{"compound": "FeDySi", "space_group": "#129", "method": "r²SCAN", "cell volume per atom [A^3/atom]": 18.0}